{"formula": "O2/Cu(111)", "xc": "detailed balance with unit sticking on rev-vdW-DF2", "remark": "this method missed its lab check on binding energies", "log10 of the desorption rate constant in s⁻¹ (200 °C)": 6.3, "log10 of the desorption rate constant in s⁻¹ (300 °C)": 8.0, "log10 of the desorption rate constant in s⁻¹ (400 °C)": 9.2}
{"formula": "wurtzite AlN with Mg on 8.33% of the cation sites and Si on 8.33% of the cation sites", "case": "stress-free, one quasi-random Al40Mg4Si4N48 cell", "xc": "r2SCAN+rVV10", "longitudinal sound speed along c at open circuit [km/s]": 10.94}
{"formula": "sapphire (aluminum(III) oxide)", "case": "Cl–H defect pair (Cl(O)–H(i)), charge state +2, C1 symmetry", "xc": "r2SCAN meta-GGA", "bond length H-O (at the defect) [Å]": 0.987, "distance H···O (to the nearest acceptor that the defect's H faces) [Å]": 1.734, "net spin moment [μB]": 0}
{"formula": "dissociative electron attachment to gas-phase SiF2Br yielding SiFBr⁻ + F", "xc": "B2GP-PLYP-D3(BJ)//ωB97X-D3(BJ)", "remark": "not checked against measurements", "thermochemical threshold energy at 0 K [eV]": 3.70}
{"formula": "polar o-phase (Pca21) HfO2 (100) film with 6 layers of metal ions and vacuum on both sides", "case": "bulk spontaneous polarization along [001], 2×1 surface supercell, clean faces", "xc": "r2SCAN on r2SCAN+rVV10 geometries", "remark": "not checked against measurements", "surface energy (mean of both faces) [J/m2]": 1.7, "energy relative to the bulk monoclinic (P21/c) phase [meV per cation]": 508.8, "energy of the crystal that it was cut from relative to the bulk monoclinic (P21/c) phase [meV per cation]": 61.7, "magnitude of the difference between its faces' vacuum levels [eV]": 0.00}
{"formula": "gas-phase dissociative electron attachment e⁻ + SiMe3 → SiMe2⁻ + CH3", "xc": "r2SCAN-D4//ωB97X-D3(BJ)", "remark": "not checked against measurements", "thermochemical threshold energy at 0 K [eV]": 2.14}
{"formula": "interstitial O atom in a symmetric Pt(111)/amorphous HfO2/Pt(111) structure", "case": "at a depth of 2.9 Å into the electrode from interface 1, 9.9×10¹³ cm⁻²", "xc": "LAK", "remark": "one site in one model; run without spin; not checked against measurements", "formation energy at the electrode's Fermi level (against O2 molecules) [eV]": 0.97}
{"formula": "reaction Ti(N(CH3)2)3(Cp)* → Ti(CH3NCH2)(N(CH3)2)2(Cp)* + H* on Si-terminated TiSi(210) (axes b < c < a)", "xc": "RPBE//rev-vdW-DF2", "energy of the transition state relative to the gas-phase reactant [eV]": 1.72}
{"formula": "gas-phase reaction Nb(NtBu)(NEt2)3 → Nb(NtBu)H(NEt2)2 + EtN=CHMe", "xc": "transition-state theory on ωB97M(2)//PBE0-D3(BJ)", "remark": "not checked against measurements; the saddle lies below the separated products", "log10 of the high-pressure rate constant in s⁻¹ (200 °C)": -5.6, "log10 of the high-pressure rate constant in s⁻¹ (300 °C)": -2.3, "log10 of the high-pressure rate constant in s⁻¹ (400 °C)": 0.0}
{"formula": "adsorbate-free Rh (111) facet", "case": "Cl atom (in Cl4Mo; bonded to Mo, and to 2 Rh of the surface; one of 2 alike) of the adsorbed product of the step MoCl5 → MoCl4* + Cl*, surface coverage 1.01 nm⁻²", "xc": "r2SCAN ΔSCF on r2SCAN+rVV10 geometries", "remark": "not checked against measurements; the product may have lower forms", "core-level Cl 2p3/2 binding-energy shift (relative to Cl bonded to H in gaseous HCl, after adding the adsorbate-free surface's work function) [eV]": -3.67, "initial-state part of the Cl 2p3/2 shift (relative to Cl bonded to H in gaseous HCl, after adding the adsorbate-free surface's work function) [eV]": 0.81, "final-state (screening) part of the Cl 2p3/2 shift (relative to Cl bonded to H in gaseous HCl, after adding the adsorbate-free surface's work function) [eV]": -4.48}
{"formula": "Ni-terminated δ-Ni2Si(100) with Cl substituted for one Si atom 0.6 Å below the surface", "case": "shortest axis b, longest axis c, chlorine relaxes out of the lattice site", "xc": "rev-vdW-DF2", "height of Cl above the clean surface's top atoms [Å]": 0.71, "displacement of Cl from the lattice site [Å]": 1.32, "distance from Cl to the nearest Ni [Å]": 2.30, "Bader charge of Cl [e]": -0.51, "largest displacement of a host atom [Å]": 0.21}
{"formula": "5L-MoS2 in the AbA/CaC/AcA/CaC/AbA stacking configuration", "case": "stacking sequence read from the bottom up, capital letters denote anions", "xc": "HSE06 on r2SCAN+rVV10 geometries", "remark": "not checked against measurements", "calculated band gap [eV]": 1.5}
{"formula": "amorphous In-Ga-Zn oxide (In:Ga:Zn = 5:1:6)", "case": "O atom (bonded to 4 Zn at 1.89 to 2.03 Å) (the higher in coupling of 2 such), defect-free, quenched sample 2", "xc": "r2SCAN meta-GGA", "remark": "such values missed their lab check; a learned potential made the glass", "quadrupole coupling C_Q of ¹⁷O [MHz]": 2.14, "field-gradient asymmetry η": 0.87}
{"formula": "bare TiN(100)", "case": "MoCl5 adsorbed on a full inhibitor layer of butylamine (bound by BuNH2 → C4H10N* + ½ H2; 5.6 per nm²), 1.78 nm² cell", "xc": "r2SCAN+rVV10", "remark": "the adsorbed precursor is ionized, so this holds only at about one per cell", "shortest distance from the molecule's Cl to an inhibitor's H [Å]": 2.60, "height of the precursor's Mo above the undisturbed layer's top heavy atom [Å]": 2.3, "net Bader charge of the adsorbed molecule [e]": -0.76}
{"formula": "polar orthorhombic (Pca21) HfO2 with La on 6.25% of the cation sites and Nb on 6.25% of the cation sites", "case": "stress-free, one quasi-random Hf28La2Nb2O64 cell, uniform polarization reversal with oxygen crossing the cation planes, through Pbcm", "xc": "DFT (PBEsol)", "remark": "not checked against measurements", "switching barrier [meV per formula unit]": 147.3, "energy of the reversed state relative to the start, with the dopants left in place [meV per formula unit]": 2.0, "spontaneous polarization (half the charge switched along c) [μC/cm²]": 68.1}
{"formula": "an isolated pair of neutral Ar and Hf atoms", "case": "lowest electronic state found, relative to the separate atoms", "xc": "scalar-relativistic r2SCAN", "remark": "not checked against measurements", "interaction energy (0.3 Å apart) [eV]": 7536.2, "interaction energy (0.35 Å apart) [eV]": 5028.0, "interaction energy (0.4 Å apart) [eV]": 3474.3, "interaction energy (0.45 Å apart) [eV]": 2440.0, "interaction energy (0.5 Å apart) [eV]": 1743.3, "interaction energy (0.6 Å apart) [eV]": 953.0}